At the DFT (PBE) level, PbNbCSn (space group P3m1) (at 1 GPa) shows a mean NN distance of 2.319 Å.

At the r2SCAN meta-GGA level, PtP₂ (space group C2/c, No. 15) (lattice parameters set to NiP₂ values) shows a mean NN distance of 2.148 Å and an average distance from the Pt site to its 4 nearest neighbors of 2.227 Å.

At the DFT (PBEsol) level, TiO2 (space group P21/c) (on the lattice of HfO2) shows a mean NN distance of 1.860 Å and an average distance from the Ti site to its 7 nearest neighbors of 2.176 Å.

According to DFT (PBEsol), LaCrO₃ (space group Pm-3m, No. 221) (lattice parameters set to LaVO₃ values) has a mean NN distance of 2.078 Å and an average distance from the Cr site to its 6 nearest neighbors of 1.919 Å.

According to DFT (PBEsol), HfN (space group P6₃/mmc, No. 194) (+1% (0001) biaxial strain, out-of-plane dimension fixed) has a mean NN distance of 2.271 Å, a d_min(Hf–first shell) of 2.271 Å and a maximum first-shell Hf–neighbour separation r_max of 2.271 Å.

According to DFT (PBE), ordered In₀.₂₅Al₀.₇₅P (space group R3m, No. 160) (lattice parameters set to InAl₃As₄ values) has a mean NN distance of 2.490 Å and an average distance from the P site to its 4 nearest neighbors of 2.532 Å.

At the DFT (PBEsol) level, Na₃PAs₂Cl₂ (space group Fmm2, No. 42) (lattice parameters set to Na₃PAs₂Br₂ values) shows a mean NN distance of 2.571 Å and an average distance from the Cl site to its 5 nearest neighbors of 2.977 Å.

At the PBE+D3(BJ) level, TaVW₂S₈ (space group Pmm2, No. 25) (lattice parameters set to TaNbW₂S₈ values) shows a mean NN distance of 2.405 Å and an average distance from the V site to its 6 nearest neighbors of 2.380 Å.

At the PBE+D3(BJ) level, SiS2 (space group P21/c) (+1.5% biaxial strain in the (100) plane, other dimensions held) shows a mean NN distance of 2.141 Å, a d_min(S–first shell) of 2.139 Å and a maximum first-shell S–neighbour separation r_max of 2.152 Å.

According to r2SCAN meta-GGA, TaNb₂B₂ (space group P4/mbm, No. 127) (+4.5% (001) biaxial strain, out-of-plane dimension fixed) has a mean NN distance of 2.307 Å, a d_min(Ta–first shell) of 2.642 Å and a maximum first-shell Ta–neighbour separation r_max of 2.901 Å.

At the DFT (PBE) level, an atomically thin sheet of HfSeTe (biaxial in-plane strain ε = +3.6%) shows a mean NN distance of 2.784 Å, a vertical distance between the top and bottom atoms of 3.566 Å, a d_min(Hf–first shell) of 2.717 Å and a maximum first-shell Hf–neighbour separation r_max of 2.925 Å.

At the PBE+D3(BJ) level, W₃MoS₂Se₆ (space group Pm, No. 6) (+3% [010] uniaxial strain, lateral dimensions fixed) shows a mean NN distance of 2.470 Å, a d_min(W–first shell) of 2.394 Å and a maximum first-shell W–neighbour separation r_max of 2.553 Å.

At the DFT (PBEsol) level, InF₃ (space group Pnma, No. 62) (lattice parameters set to BiF₃ values) shows a mean NN distance of 2.126 Å and an average distance from the In site to its 9 nearest neighbors of 2.518 Å.

At the DFT (PBE) level, CrFeNi₂P₂ (space group P-62m, No. 189) (+3% (0001) biaxial strain, out-of-plane dimension fixed) shows a mean NN distance of 2.312 Å, a d_min(Cr–first shell) of 2.408 Å and a maximum first-shell Cr–neighbour separation r_max of 2.747 Å.

At the r2SCAN meta-GGA level, NbSi₂ (space group Cmcm, No. 63) (lattice parameters set to ZrSi₂ values) shows a mean NN distance of 2.603 Å and an average distance from the Nb site to its 10 nearest neighbors of 2.815 Å.

At the DFT (PBEsol) level, Ca₃AsPO₈ (space group R3m, No. 160) (+3% [11-20] uniaxial strain, lateral dimensions fixed) shows a mean NN distance of 1.779 Å, a d_min(O–first shell) of 1.542 Å and a maximum first-shell O–neighbour separation r_max of 1.712 Å.

At the DFT (PBE) level, an atomically thin sheet of MoSTe (lattice parameters set to HfSTe values) shows a mean NN distance of 2.572 Å, a vertical distance between the top and bottom atoms of 2.870 Å and an average distance from the Mo site to its 3 nearest neighbors of 2.430 Å.

According to DFT (PBE), Pb4Sn3S5Se2 (space group R3m) (-3% biaxial strain in the (0001) plane, other dimensions held) has a mean NN distance of 2.917 Å, a d_min(S–first shell) of 2.877 Å and a maximum first-shell S–neighbour separation r_max of 2.953 Å.

According to r2SCAN meta-GGA, Hf₂N₂O (space group C2/c, No. 15) (-3% (001) biaxial strain, out-of-plane dimension fixed) has a mean NN distance of 2.034 Å, a d_min(O–first shell) of 2.072 Å and a maximum first-shell O–neighbour separation r_max of 2.261 Å.

At the DFT (PBEsol) level, AuH (space group P6₃mc, No. 186) (remark: doubtful) shows a mean NN distance of 1.856 Å.

According to DFT (PBE), Hf₄CdAlC₂ (space group P-6m2, No. 187) (lattice parameters set to Ti₄CdAlC₂ values) has a mean NN distance of 2.357 Å and an average distance from the Hf site to its 3 nearest neighbors of 2.182 Å.

According to DFT-LDA, an atomically thin sheet of SnS₂ (biaxial in-plane strain ε = +0.75%) has a mean NN distance of 2.556 Å, a vertical distance between the top and bottom atoms of 2.914 Å, a d_min(Sn–first shell) of 2.556 Å and a maximum first-shell Sn–neighbour separation r_max of 2.556 Å.

According to DFT (PBEsol), Au₂CuSn₃ (space group P-3m1, No. 164) (+2% [1-100] uniaxial strain, lateral dimensions fixed) has a mean NN distance of 2.713 Å, a d_min(Sn–first shell) of 2.762 Å and a maximum first-shell Sn–neighbour separation r_max of 2.873 Å.

According to DFT (PBEsol), Cu6SnSi (space group Pmm2) (+2.4% uniaxial strain along [010], other dimensions held) has a mean NN distance of 2.546 Å, a d_min(Cu–first shell) of 2.509 Å and a maximum first-shell Cu–neighbour separation r_max of 3.094 Å.